Computed values

NbKO2 in P-6m2 was studied in r²SCAN, where its magnetic moment equals 0.00 μB/atom.

TaHfKRbON3 in Pbca was studied in r²SCAN, where its magnetic moment equals 0.00 μB/atom.

LaCaSiI3 in P3m1 was studied in r²SCAN, where its magnetic moment equals 0.00 μB/atom.

WRb2O2F4 in Ama2 was studied in r²SCAN, where its magnetic moment equals 0.00 μB/atom.